crystal	case	method	remark	deformation energy of the surface [eV]	deformation energy of the adsorbate [eV]	interaction energy of the deformed adsorbate and surface [eV]	nonlocal dispersion term of the adsorption energy [eV]
Si2H6 on an otherwise clean Ni(111) surface	1.20 intact molecules per nm²	r2SCAN+rVV10	partly dissociated, with a bond stretched by over 18%; at best metastable, as a reacted form is lower in r2SCAN+rVV10	0.26	3.65	-7.73	-0.53